Computed values

| Compound | System | Method | Remark | ΔE relative to R3m [meV per atom] |
|---|---|---|---|---|
| moissanite-6H (silicon carbide) | relaxed from P63mc | vdW-DF-cx | doubtful: it includes the strain energy of another functional's geometry | -0.24 |